{"compound": "amorphous InGaZnO4", "system": "O atom (bonded to 2 In and 1 Ga at 1.86 to 2.20 Å), defect-free, quenched sample 8", "method": "LAK on r2SCAN geometries", "remark": "such values missed their lab check; a learned potential made the glass", "¹⁷O quadrupole coupling constant (C_Q) [MHz]": 4.39}